Calculated properties

At the r2SCAN meta-GGA level, KBiTe2 (potassium bismuth telluride) (space group R-3m) (under biaxial strain of -0.8% in the (0001) plane) shows an elastic strain energy of 0.792 meV per atom and an average in-plane stress (tensile positive) of -0.432 GPa.
At the PET-MAD-S 1.6 (machine-learned potential) level, Ti3Nb2N5 (titanium niobium nitride) (space group Immm) ((001) plane strained biaxially by +2%, remaining dimensions unchanged) shows an elastic strain energy of 14.69 meV per atom and an average in-plane stress (tensile positive) of 11.08 GPa.
According to PET-OMat-S (machine-learned potential), TiVO4 (titanium vanadium oxide) (space group I-4m2) (under biaxial strain of +2.4% in the (110) plane) has an elastic strain energy of 8.170 meV per atom and an average in-plane stress (tensile positive) of 4.511 GPa.
At the PET-OMat-S (machine-learned potential) level, HfMn6Sn6 (space group P6/mmm) (+1.5% biaxial strain in the (0001) plane) shows an elastic strain energy of 5.406 meV per atom and an average in-plane stress (tensile positive) of 3.175 GPa.
At the r2SCAN meta-GGA level, In6Se7 (indium selenide) (space group P21/m) (+1.6% [010] uniaxial strain) shows an elastic strain energy of 1.242 meV per atom and a uniaxial stress (tension positive) of 0.960 GPa.
At the r2SCAN meta-GGA level, a 2D form of Sn2HfSSe5 (both in-plane lattice constants changed by +1.5%) shows an elastic strain energy of 4.773 meV per atom and an average in-plane stress (tensile positive) of 1.208 N/m.
At the r²SCAN+SOC level, ThCoGa4 (space group Cmcm) (-4.5% uniaxial strain along [001]) shows an elastic strain energy of 14.50 meV per atom and a uniaxial stress (tension positive) of -6.157 GPa.
According to GGA-PBEsol, SnGe2N4 (space group Imma) (-2% biaxial strain in the (001) plane) has an elastic strain energy of 10.40 meV per atom and an average in-plane stress (tensile positive) of -7.798 GPa.
At the CHGNet 0.3.0 (machine-learned potential) level, Sn3Si4Ge7 (space group R3m) (under biaxial strain of +0.5% in the (0001) plane) (remark: doubtful: it relaxed to a cell whose proportions differ from the given one's by over 8%) shows an elastic strain energy of 0.275 meV per atom and an average in-plane stress (tensile positive) of 0.230 GPa.
At the PET-OMat-S (machine-learned potential) level, the Pd-Pt-Ni compound PdPt2Ni (space group Pmmm) (-1.2% [010] uniaxial strain) shows an elastic strain energy of 0.629 meV per atom and a uniaxial stress (tension positive) of -1.175 GPa.
At the PET-OMat-S (machine-learned potential) level, Hf5Ge3 (hafnium germanide) (space group P63/mcm) (under biaxial strain of -0.5% in the (10-10) plane) shows an elastic strain energy of 0.716 meV per atom and an average in-plane stress (tensile positive) of -1.175 GPa.
At the PET-OMAD-S (machine-learned potential) level, In6N5P (space group P3m1) (under biaxial strain of +0.8% in the (0001) plane) shows an elastic strain energy of 1.334 meV per atom and an average in-plane stress (tensile positive) of 1.571 GPa.
According to GGA-PBEsol, Ba3SrNb2O9 (space group P-3m1) (+2% uniaxial strain along [0001]) has an elastic strain energy of 1.255 meV per atom and a uniaxial stress (tension positive) of 1.453 GPa.
According to Stillinger-Weber (force field), Cd4SSeTe2 (space group Pm) (under biaxial strain of +1.5% in the (001) plane) has an elastic strain energy of 3.862 meV per atom and an average in-plane stress (tensile positive) of 1.351 GPa.
At the GGA-PBE level, Ba2BiTaO6 (barium bismuth tantalum oxide) (space group R-3) ((0001) plane strained biaxially by +2%, remaining dimensions unchanged) shows an elastic strain energy of 10.73 meV per atom and an average in-plane stress (tensile positive) of 5.317 GPa.
At the r²SCAN+D3(BJ) level, defect chalcopyrite Ga2CdTe4 ((001) plane strained biaxially by +3.6%, remaining dimensions unchanged) shows an elastic strain energy of 16.03 meV per atom and an average in-plane stress (tensile positive) of 2.058 GPa.
According to PET-OMat-S (machine-learned potential), a 2D form of BiSbSe2Te (both in-plane lattice constants changed by -1%) has an elastic strain energy of 1.346 meV per atom and an average in-plane stress (tensile positive) of -0.693 N/m.
At the PBE+D3(BJ) level, beta-Ga2O3 (under biaxial strain of +4.5% in the (001) plane) shows an elastic strain energy of 41.75 meV per atom and an average in-plane stress (tensile positive) of 13.13 GPa.
According to DFT-LDA, W2SSe3 (space group P-6m2) (-2% [11-20] uniaxial strain) has an elastic strain energy of 5.266 meV per atom and a uniaxial stress (tension positive) of -4.662 GPa.
At the GGA-PBEsol level, WTeMo2O12 (space group P4) (-1.5% biaxial strain in the (100) plane) shows an elastic strain energy of 5.904 meV per atom and an average in-plane stress (tensile positive) of -4.918 GPa.
At the MACE-MPA-0 (machine-learned potential) level, TaW2Mo2C5 (tantalum tungsten molybdenum carbide) (space group P3m1) (shear strain of +4.5% between the [1-100] and [0001] directions) shows an elastic strain energy of 8.389 meV per atom and a shear component of the stress tensor of 5.684 GPa.
At the MACE-MPA-0 (machine-learned potential) level, In3GaAs4 (indium gallium arsenide) (space group R3m) (under biaxial strain of +1.6% in the (0001) plane) shows an elastic strain energy of 4.615 meV per atom and an average in-plane stress (tensile positive) of 1.602 GPa.
At the GGA-PBEsol level, GaIn3Te2Se2 (space group F222) (-2% [001] uniaxial strain) shows an elastic strain energy of 1.836 meV per atom and a uniaxial stress (tension positive) of -0.953 GPa.
At the PET-MAD-S 1.6 (machine-learned potential) level, AlSc3O6 (aluminum scandium oxide) (space group R3) (+3% [0001] uniaxial strain) shows an elastic strain energy of 7.040 meV per atom and a uniaxial stress (tension positive) of 6.965 GPa.
According to GGA-PBE, a 2D form of GeSSe (ΔL/L0 = +2.4% along the in-plane direction orthogonal to a shortest lattice vector, other dimensions clamped) has an elastic strain energy of 4.579 meV per atom and a σ2D (uniaxial, tensile positive) of 1.685 N/m.
At the MACE-MPA-0 (machine-learned potential) level, HfZr7N8 (hafnium zirconium nitride) (space group C2/m) ((001) plane strained biaxially by -2.25%, remaining dimensions unchanged) shows an elastic strain energy of 23.70 meV per atom and an average in-plane stress (tensile positive) of -14.80 GPa.
According to PET-OMat-S (machine-learned potential), RbCs2AsBr6 (space group Fm-3m) (under biaxial strain of +1.5% in the (001) plane) has an elastic strain energy of 1.828 meV per atom and an average in-plane stress (tensile positive) of 0.440 GPa.
According to PET-OMAD-S (machine-learned potential), low-temperature Li3AsO4 ((001) plane strained biaxially by +1.5%, remaining dimensions unchanged) has an elastic strain energy of 2.332 meV per atom and an average in-plane stress (tensile positive) of 2.278 GPa.
According to MACE-MPA-0 (machine-learned potential), TaNbP2 (space group Pmm2) (-2% uniaxial strain along [010]) has an elastic strain energy of 5.982 meV per atom and a uniaxial stress (tension positive) of -6.214 GPa.
At the GFN1-xTB (tight binding) level, 8H-SiC (space group P63mc) (under biaxial strain of +1% in the (0001) plane) shows an elastic strain energy of 3.404 meV per atom and an average in-plane stress (tensile positive) of 4.762 GPa.
According to GGA-PBE, GaInPAs (space group P3m1) ((0001) plane strained biaxially by +3%, remaining dimensions unchanged) has an elastic strain energy of 18.21 meV per atom and an average in-plane stress (tensile positive) of 3.689 GPa.
According to GGA-PBE, ScAlO3 (scandium aluminum oxide) (space group R32) (under biaxial strain of -1.5% in the (10-10) plane) has an elastic strain energy of 5.338 meV per atom and an average in-plane stress (tensile positive) of -5.426 GPa.